Computed values

[r2SCAN] Lu8Y7MoO32 (Cm, #8): calculated energy gap = 0.96 eV
[r2SCAN] TiSc23Y8O48 (P2, #3): mean atomic volume = 12.6 Å³/atom
[r²SCAN+rVV10] Ta5W2 (R-3m), (10-17) surface: work function = 4.94 eV
[r2SCAN] MgLa2O4 (Cmce, #64): ΔH_f = -3.44 eV/atom